Calculated properties

hexagonal gallium nitride, (P_N–F_i) defect complex, charge 0, spin 1/2, about Cs symmetry, nucleus: Ga with 3 N at 1.91 to 1.93 Å and 1 P at 2.27 Å, 2.27 Å from the atom with the most spin
functional: PBEsol on HSE06 geometries
remark: this charge is never the stable one
quadrupole coupling eQVzz/h of ⁶⁹Ga: 31.0 MHz
net spin on the atom (in its Voronoi cell): 0.110 electrons

β-gallium oxide (space group C2/m), (Mg_Ga–H_i) defect complex, charge +1, spin 1/2, on the Ga site with 6 O at a mean 2.00 Å, about C1 symmetry, nucleus: Ga with 6 O at 1.93 to 2.11 Å, 2.11 Å from the atom with the most spin
functional: DD-PBE0 on HSE06 geometries
quadrupole coupling eQVzz/h of ⁶⁹Ga: 21.6 MHz
net spin on the atom (in its Voronoi cell): -0.006 electrons